Simulation summary

Task: estimate the HSE06 result for cubic ZnSr<sub>2</sub>Mg (space group Fm-3m, no. 225).
Answer: softest optical mode frequency at q = 0 (negative if unstable) 58.28 cm^-1

Task: estimate the r²SCAN result for rhombohedral Ni<sub>3</sub>Pt (space group R-3m, no. 166) (sheared by +1.5% between the [1-100] and [0001] axes).
Answer: softest optical mode frequency at q = 0 (negative if unstable) 80.26 cm^-1

Task: estimate the PET-OMat-S (machine-learned potential) result for BaCaCuAl (space group R3m).
Answer: softest optical mode frequency at q = 0 (negative if unstable) 59.74 cm^-1

Q: What does PET-OMat-S (machine-learned potential) give for tetragonal PtCaSiGe<sub>2</sub> (space group I4mm, no. 107) (biaxially strained by -1.2% in the (110) plane)?
A: The softest optical mode frequency at q = 0 (negative if unstable) is 93.62 cm^-1.

Task: estimate the HSE06 result for monoclinic Pb<sub>5</sub>MgSSe<sub>5</sub> (space group P2/m, no. 10) (biaxially strained by +1.5% in the (001) plane).
Answer: softest optical mode frequency at q = 0 (negative if unstable) 13.19 cm^-1

Q: What does PBEsol give for FePt3B2 (space group Fmm2) (on the lattice of FeNi3B2)?
A: The softest optical mode frequency at q = 0 (negative if unstable) is -107.6 cm^-1.

Q: What does PBEsol give for monoclinic In<sub>4</sub>SSe<sub>5</sub> (space group C2/m, no. 12)?
A: The softest optical mode frequency at q = 0 (negative if unstable) is -57.10 cm^-1.

Task: estimate the PBEsol result for MgVGe (space group P4/nmm) (at 4 GPa).
Answer: softest optical mode frequency at q = 0 (negative if unstable) 131.9 cm^-1

Q: What does PBEsol give for hexagonal InKSi (space group P-6m2, no. 187)?
A: The softest optical mode frequency at q = 0 (negative if unstable) is 74.13 cm^-1.

Q: What does Stillinger-Weber (force field) give for rhombohedral CdS (cadmium(II) sulfide) (space group R3m, no. 160) (biaxially strained by +0.75% in the (0001) plane)?
A: The softest optical mode frequency at q = 0 (negative if unstable) is 53.79 cm^-1.

Task: estimate the PBEsol result for tetragonal InPt<sub>2</sub>Sc (space group P4/mmm, no. 123).
Answer: softest optical mode frequency at q = 0 (negative if unstable) 89.43 cm^-1

Task: estimate the LDA result for trigonal LaH<sub>2</sub>I (space group P-3m1, no. 164) (sheared by +1.8% between the [11-20] and [0001] axes).
Answer: softest optical mode frequency at q = 0 (negative if unstable) 33.33 cm^-1